Simulation summary

With r2SCAN+rVV10, we obtain for the reaction Si-O + HBr → Si-Br + H-O of one molecule with one Si-O bond in amorphous phase of Si4O5N2 (at one 1.64 Å bond picked for a low transition state and for a low product, with the attacked Si bonded to 3 O and 1 N, and the leaving O to 2 Si at an angle of 94° to the bond, at the transition state) (remark: a learned potential made the glass) a distance from the attacked Si to the leaving O of 1.74 Å, a distance from the attacked Si to the molecule's Br of 2.96 Å, a distance from the molecule's Br to the transferred H of 2.08 Å and a distance from the leaving O to the transferred H of 1.02 Å.